At the RPBE+D3 level, CdMg$_3$O$_4$ (Amm2) shows an average electron effective mass of 0.33 m0.
According to r²SCAN+rVV10, a sheet of rhombohedral SbI$_3$ (3 layers) (remark: doubtful: the result may have an error that comes from the set-up or the analysis) has an average electron effective mass of 0.41 m0.
At the PBE level, Y$_3$In$_2$Al$_3$N$_8$ (Cm) shows an average electron effective mass of 0.48 m0.
At the PBE level, HfZrGeSiO$_8$ (I-4) shows an average electron effective mass of 1.52 m0.
According to LAK, Hf$_2$GeSiO$_8$ (I-4) has an average electron effective mass of 1.43 m0.
At the PBEsol level, Cu3TaSeS3 (R3m) shows an average electron effective mass of 1.20 m0.
According to PBEsol, Pb4MoWO10 (Cm) has an average electron effective mass of 1.21 m0.
At the r2SCAN level, SrPbTi$_2$O$_6$ (Fm-3m) (remark: doubtful) shows an average electron effective mass of 0.65 m0.
At the PBEsol level, NaLiTaNbO$_6$ (R3) shows an average electron effective mass of 1.36 m0.
At the r2SCAN level, Na$_9$Sb$_2$P (Immm) shows an average electron effective mass of 0.12 m0.
At the PBE level, YInAl$_2$O$_6$ (Imm2) shows an average electron effective mass of 0.37 m0.
At the r2SCAN level, Zn5S3Te2 (C2) shows an average electron effective mass of 0.16 m0.
At the PBE level, Al$_4$As$_3$P (Pm) (remark: doubtful: the gap is so narrow that the bands may be inverted) shows an average electron effective mass of 0.17 m0.
According to rev-vdW-DF2, a sheet of SnGeS$_4$ (I4$_1$/a) (2 layers) has an average electron effective mass of 0.25 m0.
According to PBEsol, SrMgHf2O6 (I-42m) has an average electron effective mass of 0.41 m0.
According to LDA, a sheet of MoSeS (C2/m) (2 layers) has an average electron effective mass of 0.69 m0.